Formula, Case, Theory, Remark, Atoms-in-molecules (AIM) charge on the Nb undergoing attack [e], Atoms-in-molecules (AIM) net charge of the leaving oxygen [e], net Bader charge on the reacting molecule's S [e], net Bader charge on the transferring H [e]
glassy Nb₂O₅, "reaction Nb-O + H2S → Nb-SH + H-O of one molecule with one Nb-O bond, at the transition state, at one 1.83 Å Nb–O bond picked for a low product, with the attacked Nb bonded to 5 O, and the leaving O to 2 Nb at 109° to the bond", r2SCAN+rVV10, a learned potential made the glass; the attacked bond doesn't fully break, 2.73, -1.16, -0.31, 0.37